Calculated properties

[r²SCAN] InGaZnO4 with an amorphous structure, O atom (bonded to 1 In, 1 Ga and 2 Zn; to 1 In, 1 Ga and 1 Zn without the defect; 3.07 Å from the defect) at interstitial H (charge -1; as H on metal; nearest metals Ga at 1.7 Å, Zn at 1.7 Å, Ga at 3.0 Å, In at 3.3 Å and Ga at 3.4 Å) (remark: not checked against measurements; a learned potential made the glass; the structure isn't a minimum in HSE06; usually not the lowest form at this charge; without the cell's charged background, about 0.2 eV higher per unit of positive charge; with the core hole its sign may differ): initial-state O 1s core-level binding energy shift relative to the O average in the defect-free film = 0.59 eV, defect-induced initial-state shift in the O 1s binding energy of the same atom = 0.32 eV